[DFT (PBEsol)] Cu4Ge2SeS5 (space group P1, No. 1): volume = 18.4 Å^3/atom
[HSEsol] ordered W0.5Mo0.5Ru3(10-10) surface (space group P-3m1, No. 164), 9.4 Å slab: density of states within about 0.2 eV of the Fermi energy = 0.589 states/eV per atom
[hybrid DFT (HSE06)] Ti2Ni2GaBi (space group I-42d, No. 122): density = 8.247 g/cm3, ⟨dNN⟩ = 2.449 Å, cell length a = 5.833 Å, unit-cell edge length c = 11.64 Å, mean Ti–neighbor distance (10 nearest neighbors) = 2.760 Å
[DFT (r2SCAN)] Ag2ZnAsS4 (space group I-4, No. 82), point defect Se_As, 1-in-4 replacement (remark: doubtful: the cells may differ in a second way, such as a distortion that only some of them made, so their differences needn't come from the stated change): density of states within about 0.4 eV of the Fermi energy = 0.179 states/eV per atom
[TM] chalcopyrite silver indium sulfide (space group I-42d, No. 122), point defect Al_In, 1-in-8 replacement: substitution energy E_sub = -1.28 eV
[r2SCAN+SOC] Rb2NbBr4I2 (space group I4/mmm, No. 139), point defect V_I^×, 36-atom supercell, referenced to the pure elements (remark: doubtful: it includes the strain energy of another functional's geometry): ΔEf = 2.15 eV
[PET-MAD-S 1.6+D3(BJ) (machine-learned potential)] 3R-indium monoselenide, 2D slab, 1-layer-thick film: ΔEf = -0.61 eV atom⁻¹
[DFT (r2SCAN)] sodium nickel oxide(010) surface (space group Pmmn, No. 59), 4.5 Å slab: calculated band gap Eg = 0.00 eV
[MACE-MPA-0 (machine-learned potential)] Sr3CaS4 (space group P4/mmm): bulk modulus B = 51 GPa
[TM] TiMnFe4 (space group F-43m, No. 216), point defect V_Mn^×, 24-atom supercell, referenced to the pure elements (remark: doubtful: it includes the strain energy of another functional's geometry): ΔEf = 3.45 eV
[r2SCAN-L] ZrPdSi (space group Pnma, No. 62), point defect Hf_Zr, 1-in-8 replacement: calculated ε(lowest unoccupied) − ε(highest occupied) = 0.000 eV
[DFT (PBEsol)] hafnium triselenide, point defect V_Hf^× in a sheet, 32-atom supercell, Hf-rich conditions: ΔEf = 6.47 eV
[DFT (r2SCAN)] TiNiSi-type MnNiGe(010) surface, 7.3 Å slab: magnetization M = 1.36 μB/atom
[DFT (r2SCAN)] Rb2CdF4(001) surface (space group I4/mmm, No. 139), 6.9 Å slab: IP = 5.90 eV
[DFT (LDA)] In3Al6BC2 (space group C2/m): density of states within about 0.4 eV of the Fermi energy = 0.249 states/eV per atom
[DFT (r2SCAN)] Li3BaNb4O12 (space group Im-3, No. 204), point defect V_O^×, 40-atom simulation cell: density of states within about 0.4 eV of the Fermi energy = 0.201 states/eV per atom
[r2SCAN+rVV10+SOC] NbWTe4 (space group P-3m1, No. 164), point defect Bi_W, 1-in-6 replacement: density of states within about 0.4 eV of the Fermi energy = 0.556 states/eV per atom
[DFT (LDA)] Y2ScN3(010) surface (space group Immm, No. 71), 9.5 Å slab: IP = 3.56 eV
[DFT (LDA)] YZr3C2S2 (space group P3m1, No. 156): density of states within about 0.4 eV of the Fermi energy = 0.307 states/eV per atom
[hybrid DFT (HSE06)] HfTiO4 (space group Pnc2), neutral Hf-on-Ti antisite, 24-atom cell: calculated largest eigenvalue gap in the neighborhood of the Fermi level = 5.122 eV, calculated ε(lowest unoccupied) − ε(highest occupied) = 5.122 eV [measured: HfTiO4 (orthorhombic, Pbcn): optical gap 3.42 eV (nanostructure, nanocrystalline sputtered film, allowed indirect transition, optical transmission)]
[optB88-vdW] SrMg4Ge3 (space group P4/mmm, No. 123): density of states within about 0.4 eV of the Fermi energy = 0.160 states/eV per atom
[DFT (PBEsol)] TiSnS4(110) surface (space group Imma, No. 74), 7.5 Å slab: specific surface energy = 0.36 J m⁻²
[hybrid DFT (HSE06)] manganese ditelluride (space group P-3m1, No. 164), 2D slab, 2-layer slab: magnetization M = 1.03 μB/atom
[r2SCAN+SOC] MgScRhZn (space group F-43m, No. 216), point defect Cu_Rh, 1-in-8 replacement: substitution energy E_sub = 0.90 eV
[mBEEF] HfSnO4 (space group I41/amd, No. 141) (remark: doubtful): hole effective mass (harmonic mean over directions) = 1.722 mₑ
[DFT (r2SCAN)] Nb2AlC MAX phase, point defect Ag_Al, 12.5% Ag substitution: density of states within about 0.4 eV of the Fermi energy = 0.393 states/eV per atom
[hybrid DFT (HSE06)] stannite Cu2HgSnTe4, point defect Si_Cu, 1-in-8 replacement (remark: doubtful): substitution energy E_sub = 2.86 eV
[PET-MAD-S 1.6 (machine-learned potential)] TiVMo2N4 (space group P-6m2, No. 187), point defect C_N (next to 3 Mo and 3 V), 1-in-16 replacement: substitution energy E_sub = 1.38 eV
[TM] Ag3Cu, (0001) slab, t ≈ 9 Å, outermost Ag atoms replaced with Au: calculated band gap Eg = 0.00 eV
[hybrid DFT (HSE06)] Sr3Zn2Sn4 (space group C2/m, No. 12): calculated band gap Eg = 0.00 eV
[DFT (r2SCAN)] Ti4MnIr (space group P4/mmm, No. 123) (remark: doubtful): ΔEf = -0.40 eV atom⁻¹
[DFT (PBEsol)] CuInSn(100) surface (space group P4/nmm, No. 129), 9.0 Å slab: vacuum work function = 4.31 eV